DFT results

* NbNi2Cu in P4/mmm: PET-OMat-S (machine-learned potential) formation energy from the elements 0.05 eV atom⁻¹
* Sr2CuGa in R3m: DFT (PBEsol) formation energy from the elements -0.24 eV atom⁻¹